Computed values

rev-vdW-DF2 predicts that the band of the symmetric C-H stretch of CH3 bonded to Pt (3 modes per cell) at the reacting site after the step Pt(MeCp)Me3 → C9H15Pt* + H* (Pt(MeCp)Me3 dissociates at a C-H bond of the ring's methyl) on pristine Ru(0001) slab (cell area 1.0 nm²) (remark: such values missed their lab check in r2SCAN+rVV10; the product may have lower forms) has an intensity-weighted ⟨ν̃_harm⟩ of 2931 cm^-1.